Crystal & Symmetry & System & Functional & Remark & Bulk modulus B_0 [GPa] \\
\hline
MnCoGe & I4mm, tetragonal & - & DFT-r2SCAN & doubtful: it relaxed to a cell whose proportions differ from the given one's by over 8% & 110 \\
PtCu2Al & P4/mmm & - & DFT-PBEsol & - & 184 \\
VNi & P4/mmm, tetragonal & - & PET-OMat-S (machine-learned potential) & - & 193 \\
Na2ThP2 & P-3m1, trigonal & - & DFT-PBEsol & - & 50 \\
Cd3Zn4Te7 & Cm, monoclinic & - & Stillinger-Weber (force field) & - & 48 \\
Pd6AuCu & P4/mmm & - & DFT-r2SCAN & - & 178 \\
SrTlO6I & P312, trigonal & - & DFT-r2SCAN & - & 85 \\
Ta5VPd2 & P-4m2, tetragonal & - & MACE-MPA-0 (machine-learned potential) & - & 207 \\
Ag2AlInO4 & P2/m & - & DFT-PBEsol & - & 144 \\
YZr8 & P6/mmm & - & DFT-PBEsol & - & 93 \\
BaPdO3 & P6_3mc, hexagonal & - & DFT-PBEsol & - & 70 \\
CoPtAl2 & P1 & - & SevenNet-l3i5 (machine-learned potential) & - & 173 \\
MnRuCo3Ni3 & Amm2, orthorhombic & - & PET-OMat-S (machine-learned potential) & - & 160 \\
Mn3As2O8 & P-1, triclinic & - & MACE-MPA-0 (machine-learned potential) & not the ground state & 58 \\
L12 AgCu3 & - & - & DFT-PBEsol & - & 152 \\
Pb7S5Se2 & R-3m & - & SevenNet-l3i5 (machine-learned potential) & - & 51 \\
WFeIr2 & P4/mmm & on the lattice of NbFeIr2 & DFT-PBEsol & - & 305 \\
Mn2SnSe4 & I-42m & - & PET-OMat-S (machine-learned potential) & doubtful: it relaxed to a cell whose proportions differ from the given one's by over 8% & 24 \\
FeIr8 & I4/mmm, tetragonal & - & DFT-r2SCAN & - & 342 \\
NbNi4 & R-3m & - & PET-OMat-S (machine-learned potential) & - & 176 \\
Ru4ZnGa5 & P4/mmm, tetragonal & - & PET-MAD-S 1.6 (machine-learned potential) & - & 162 \\
MgCd3Po4 & P-43m, cubic & - & DFT-PBEsol & - & 34 \\
LaInHgS3 & Cmcm, orthorhombic & - & DFT-PBEsol & - & 30 \\
Ru2AgSn4 & R-3m, rhombohedral & - & PET-MAD-S 1.6 (machine-learned potential) & - & 96 \\